crystal, system, functional, remark, thermodynamic energy threshold E_thr at 0 K [eV]
gas-phase dissociative ionization e⁻ + Sc(iPr)Cl2 → Sc(iPr)Cl + Cl⁺ + 2 e⁻, -, PBE0-D3(BJ)//ωB97X-D3(BJ), not checked against measurements, 18.27
gas-phase dissociative ionization e⁻ + MoO2(OiPr) → MoO(OiPr)⁺ + O + 2 e⁻, -, CCSD(T)//ωB97X-D3(BJ), not checked against measurements; some of this molecule's thresholds have a large triples correction, 13.99
gas-phase dissociative electron attachment e⁻ + BMe2(tBu) → BMe(tBu)⁻ + CH3, -, r²SCAN-D4//ωB97X-D3(BJ), not checked against measurements, 4.14
the gas-phase dissociative electron attachment e⁻ + TeH(NHtBu) → Te(NHtBu)⁻ + H, -, CCSD(T)//ωB97X-D3(BJ), not checked against measurements, 0.93
gas-phase dissociative ionization e⁻ + Ru(CO)2(tBu-dad) → Ru(CO)(tBu-dad) + CO⁺ + 2 e⁻, "tBu-dad: 1,4-di-tert-butyl-1,4-diazabutadiene", r²SCAN-D4//ωB97X-D3(BJ), not checked against measurements; a ground state's spin is unsure, 15.88
gas-phase dissociative ionization e⁻ + MoCl3(NMe2) → MoCl2(NMe2) + Cl⁺ + 2 e⁻, -, CCSD(T)//ωB97X-D3(BJ), not checked against measurements, 16.29
gas-phase dissociative electron attachment e⁻ + SeMe(OSiMe3) → SeMe⁻ + OSiMe3, -, CCSD(T)//ωB97X-D3(BJ), not checked against measurements, 1.16
gas-phase dissociative ionization e⁻ + V(OMe)3 → V(OMe)2 + OCH3⁺ (rearranged) + 2 e⁻, -, CCSD(T)//ωB97X-D3(BJ), not checked against measurements, 10.69
the gas-phase dissociative electron attachment e⁻ + Zr(NMe2)3(OSiH3) → Zr(NMe2)2(OSiH3)⁻ + NMe2, -, r²SCAN-D4//ωB97X-D3(BJ), not checked against measurements, 3.29
gas-phase dissociative electron attachment e⁻ + SiF3(OtBu) → SiF3⁻ + OtBu, -, CCSD(T)//ωB97X-D3(BJ), not checked against measurements, 3.23
gas-phase ion-pair formation e⁻ + Nb(iPr)Cl4 → NbCl4⁻ + iPr⁺ + e⁻, -, ωB97M-V//ωB97X-D3(BJ), not checked against measurements; far from the other functionals, 5.88
gas-phase dissociative electron attachment e⁻ + Sn(allyl)Cl3 → Sn(allyl)Cl2 + Cl⁻, -, CCSD(T)//ωB97X-D3(BJ), not checked against measurements, 0.17
gas-phase dissociative ionization e⁻ + SiCl2(NMe2)2 → SiCl2(NMe2)⁺ + NMe2 + 2 e⁻, -, CCSD(T)//ωB97X-D3(BJ), not checked against measurements, 10.87
gas-phase dissociative ionization e⁻ + Zr(MeCp)Me → Zr(MeCp)⁺ + CH3 + 2 e⁻, -, CCSD(T)//ωB97X-D3(BJ), not checked against measurements, 8.50
the gas-phase dissociative ionization e⁻ + YEt2(NH2) → YEt(NH2) + C2H5⁺ + 2 e⁻, -, CCSD(T)//ωB97X-D3(BJ), not checked against measurements, 10.86
the gas-phase dissociative ionization e⁻ + B(NH2)(NHtBu)2 → B(NH2)(NHtBu) + NHtBu⁺ (rearranged) + 2 e⁻, -, ωB97M-V//ωB97X-D3(BJ), not checked against measurements, 9.95
gas-phase dissociative electron attachment e⁻ + SeCl(OSiMe3) → SeCl⁻ + OSiMe3, -, CCSD(T)//ωB97X-D3(BJ), not checked against measurements, 0.50
the gas-phase dissociative ionization e⁻ + MnCp(CO)(OH2) → Mn(CO)(OH2)⁺ + Cp + 2 e⁻, -, ωB97M-V//ωB97X-D3(BJ), not checked against measurements; a ground state's spin is unsure, 8.87
gas-phase dissociative ionization e⁻ + Hf(SiH3)(NMe2)3 → Hf(NMe2)3 + SiH3⁺ + 2 e⁻, -, ωB97M-V//ωB97X-D3(BJ), not checked against measurements, 11.18
gas-phase ion-pair formation e⁻ + W(CO)4(NMe3) → W(CO)3(NMe3)⁻ + CO⁺ + e⁻, -, PBE0-D3(BJ)//ωB97X-D3(BJ), not checked against measurements, 14.99
the gas-phase ion-pair formation e⁻ + BCpMe2 → BCpMe⁺ + CH3⁻ + e⁻, -, B2GP-PLYP-D3(BJ)//ωB97X-D3(BJ), not checked against measurements, 8.61
gas-phase dissociative electron attachment e⁻ + CrO2(OiPr)2 → CrO(OiPr)2⁻ + O, -, B2GP-PLYP-D3(BJ)//ωB97X-D3(BJ), not checked against measurements; the double hybrid and the other functionals disagree, 4.88
gas-phase dissociative electron attachment e⁻ + YCl2(OtBu) → YCl2⁻ + OtBu, -, CCSD(T)//ωB97X-D3(BJ), not checked against measurements, 3.67
gas-phase dissociative electron attachment e⁻ + TaCl3(OMe) → TaCl3⁻ + OCH3, -, CCSD(T)//ωB97X-D3(BJ), not checked against measurements; a ground state's spin is unsure, 3.21